Ga3Al3P4As2 (#156), Vac(P)^{×} (site 1 of 4), vs. pure elements, 48 atoms/cell by GGA-PBEsol → formation enthalpy 3.14 eV
TiNbAlN (#187), Vac(N)^{×}, vs. pure elements, 32 atoms/cell by PET-OMAD-S (machine-learned potential) → formation enthalpy 3.84 eV
NiSiP2 (#115), Si(P)^{×}, vs. pure elements, 32 atoms/cell by r²SCAN → formation enthalpy 1.11 eV
AuCu3-type UPb3 (#221), Vac(U)^{×}, 32-atom supercell, U-rich conditions by GGA-PBEsol (remark: not the ground state) → formation enthalpy -0.41 eV
PtNi5Al6 (#47), Pt(Al)^{×} (next to 6 Al and 8 Ni), vs. pure elements, 24 atoms/cell by SevenNet-l3i5 (machine-learned potential) → formation enthalpy -0.02 eV
Ti2TaRu6Al3 (#164), Vac(Ti)^{×}, vs. pure elements, 36 atoms/cell by r²SCAN → formation enthalpy 5.29 eV
MgPd14In (#123), H(i)^{×}, vs. pure elements, 32 atoms/cell by PET-OMat-S (machine-learned potential) → formation enthalpy -0.27 eV
Ti2Hf3C3N2 (#160), Vac(C)^{×} (site 3 of 3), vs. pure elements, 40 atoms/cell by GGA-PBEsol → formation enthalpy 1.41 eV